Simulation summary

[r²SCAN] m-HfO2, Hf interstitial (Hf_i), charge +2, atom: Hf with 7 O at 2.11 to 2.47 Å and 2 Hf at 2.55 to 2.78 Å, part of the defect: Hf Bader charge q (ground state) = 1.95 e, defect-induced change in the Bader charge on hafnium = -0.70 e